First-principles data

LaGe2NbO8 (space group I-4m2); DFT (PBEsol) (remark: doubtful); mh* (harmonic average over directions) 0.839 m₀